YPd6Cu6 [C2/m], neutral Cu vacancy (site 1 of 2), 26-atom cell, from the pure elements | MACE-MPA-0 (machine-learned potential) | energy of formation: 1.23 eV